Si: the Si(001) surface with 2 Cl and 1 O added, structure ebe58a
functional: PBEsol
relative energy (starting structure = 0): -0.90 eV